Calculated properties

orthorhombic BaVF4 [Cmcm]
functional: r2SCAN+U
me* along b: 0.55 m0
conduction-band effective mass along a: 0.55 m0
electron effective mass along [001]: 0.64 m0

Hg2VO3(AsO4) [Cm]
functional: r2SCAN
me* along b: 0.70 m0
conduction-band effective mass at 5° from the normal to the (001) plane: 0.95 m0
me* at 5° from a: 1.4 m0

Ba2La2CoW2O12 [R-3m]
functional: r2SCAN+U
conduction-band effective mass parallel to the ab plane: 1.4 m0
electron effective mass along [001]: 28 m0

monoclinic SrIn2USe4 [P2/m]
functional: r2SCAN+rVV10
me* at 6° from a: 1.8 m0
me* along b: 1.8 m0
conduction-band effective mass at 6° from the normal to the (001) plane: 21 m0

Cu(NO3)2 [Pmn21]
functional: r2SCAN
electron effective mass along [001]: 6.7 m0
conduction-band effective mass along a: 19 m0

triclinic AgBr4Cl [P-1]
functional: r2SCAN+rVV10
electron effective mass along [001]: 0.19 m0
me* (12° from a*): 10 m0
electron effective mass me* (18° off the b-axis): 40 m0

rhombohedral TlBi(SeO4)2 [R-3]
functional: r2SCAN
conduction-band effective mass parallel to the ab plane: 0.63 m0
electron effective mass along [001]: 4.4 m0

monoclinic C7H8N2S [P21/c]
functional: r2SCAN+rVV10
electron m* at 4° relative to [10−1]: 3.1 m0
me* along b: 5.7 m0
electron m* at 23° relative to [101]: 8.3 m0